Simulation summary

BiTa2O6F (space group Imma) / HSE06, on r2SCAN's cells / pressure coefficient of the HSE06 band gap 23.2 meV per GPa / V(dE_g/dV) from HSE06 -3.36 eV